We ran PET-OMat-S+D3(BJ) (machine-learned potential) on a sheet of PtS2 (P-3m1) (2 layers) and found that its cleavage energy is 0.6 J/m2.
When a (0001) slab of VSi2 (about 10 Å thick, with tantalum in place of the outermost vanadium) is calculated with DFT-r2SCAN (remark: doubtful), the E_vac − E_F is 3.9 eV.